First-principles data

Within MACE-MPA-0 (machine-learned potential), monocalcium silicate (space group Pm-3m) (using the PbSiO3 cell parameters) is found to have a longitudinal acoustic velocity (polycrystalline average) of 7.720 km/s, an isotropic aggregate V_S of 4.841 km/s and an elastic Debye temperature θ_D of 719.7 K. In the lab, unstrained CaSiO3 (wollastonite, P-1) shows a longitudinal speed of sound of 7.48 km/s, a transverse speed of sound of 4.26 km/s and a Debye temperature of 594 K (from elastic constants).
Within PET-MAD-S 1.6 (machine-learned potential), AuScGe (space group F-43m) is found to have a longitudinal acoustic velocity (polycrystalline average) of 4.197 km/s, an isotropic aggregate V_S of 2.111 km/s and an elastic Debye temperature θ_D of 258.4 K.
LiF (space group Fm-3m) was studied in PET-OMAD-S (machine-learned potential), where its longitudinal acoustic velocity (polycrystalline average) equals 7.735 km/s, its isotropic aggregate V_S equals 4.575 km/s and its elastic Debye temperature θ_D equals 754.1 K. As measured, it has a longitudinal speed of sound of 7.2 km/s (298 K), a transverse speed of sound of 4.305 km/s (NaCl structure, polycrystal, derived from elastic constants and density, VRH average) and a Debye temperature of 730 K (calorimetric, near 0 K, from T^3 law).
Within PET-OMat-S (machine-learned potential), V2La2O7 (space group Fd-3m) is found to have a longitudinal acoustic velocity (polycrystalline average) of 6.693 km/s, an isotropic aggregate V_S of 3.405 km/s and an elastic Debye temperature θ_D of 483.9 K.
CsCl-type RuAl was studied in PET-MAD-S 1.6 (machine-learned potential), where its longitudinal acoustic velocity (polycrystalline average) equals 6.546 km/s, its isotropic aggregate V_S equals 3.666 km/s and its elastic Debye temperature θ_D equals 513.5 K.
Cs4SeS4 (space group P-43m) was studied in PET-MAD-S 1.6 (machine-learned potential), where its longitudinal acoustic velocity (polycrystalline average) equals 2.646 km/s, its isotropic aggregate V_S equals 1.452 km/s and its elastic Debye temperature θ_D equals 143.6 K.
ordered AlAs0.25P0.25Sb0.5 (space group Pm) was studied in PBE+D3, where its longitudinal acoustic velocity (polycrystalline average) equals 5.471 km/s, its isotropic aggregate V_S equals 3.136 km/s and its elastic Debye temperature θ_D equals 352.3 K.
Within DFT-PBE, cadmium(II) telluride (space group P63/mmc) is found to have a longitudinal acoustic velocity (polycrystalline average) of 2.861 km/s, an isotropic aggregate V_S of 1.044 km/s and an elastic Debye temperature θ_D of 114.8 K. When CdTe (phase not stated) is measured, the Debye temperature is 158 K (low-temperature limit). When CdTe (zincblende, F-43m) is measured, the longitudinal speed of sound is 3.35 km/s and the transverse speed of sound is 1.7 km/s (300 K).
spinel trizirconium tetranitride was studied in MACE-MPA-0 (machine-learned potential), where its longitudinal acoustic velocity (polycrystalline average) equals 6.738 km/s, its isotropic aggregate V_S equals 3.284 km/s and its elastic Debye temperature θ_D equals 458.0 K.
Al (space group Fm-3m) was studied in EAM (force field), where its longitudinal acoustic velocity (polycrystalline average) equals 6.358 km/s, its isotropic aggregate V_S equals 3.084 km/s and its elastic Debye temperature θ_D equals 404.4 K. Measurements on Al (Fm-3m) find a longitudinal speed of sound of 6.35 km/s (commercial purity 1100-O), a transverse speed of sound of 3.1 km/s (torsion wave in bar) and a Debye temperature of 398 K (fcc).
Within PET-OMat-S (machine-learned potential), SrEu3O4 (space group Pm-3m) is found to have a longitudinal acoustic velocity (polycrystalline average) of 4.912 km/s, an isotropic aggregate V_S of 2.914 km/s and an elastic Debye temperature θ_D of 375.8 K.
Au7Ag (space group Fm-3m) was studied in EAM (force field), where its longitudinal acoustic velocity (polycrystalline average) equals 3.322 km/s, its isotropic aggregate V_S equals 1.279 km/s and its elastic Debye temperature θ_D equals 168.3 K.